Task: estimate the BEEF-vdW result for Ir10NiPd in I4/mmm (remark: doubtful: it includes the strain energy of another functional's geometry).
Answer: energy of mixing ΔE_mix (reference states: Ir5Ni and Ir5Pd, both in space group P4/mmm) 10.89 meV/atom

Task: estimate the DFT (PBEsol) result for Pd_Al^{0} (12-fold site) in Al5PdY in P4/mmm, tetragonal (28-atom cell).
Answer: density of electronic states g(E) within roughly 0.4 eV on either side of the Fermi level 0.277 states/eV per atom